First-principles data

| compound | symmetry | method | remark | E_mix (ref. Ga4C and Al4C, both R-3m) [meV/atom] |
|---|---|---|---|---|
| Al4Ga8C3 | C2, #5 | PBE+D3 | doubtful: it includes the strain energy of another functional's geometry | -23.58 |